Computed values

We ran LDA+U on Cu substituting for B in w-BN [P63mc] (1 in 24) and found that its net magnetic moment of the simulation cell (spin only) is 2 Bohr magnetons and its highest spin magnetic moment among all atomic sites is 0.648 Bohr magnetons. When the (100) face of RhFeSrAs2 [I-4m2] (4.0-Å-thick slab) is calculated with HSE06, the WF is 4.5 eV. We ran r2SCAN on the (001) face of CuZr4Se4S4 [F-43m] (10.4-Å-thick slab) and found that its electronic density of states near the Fermi level (within about 0.2 eV) is 0.303 states/eV per atom. When CuSiF6 [P-1] is calculated with HSE06 (remark: doubtful), the theoretical largest gap near E_F is 4.806 eV.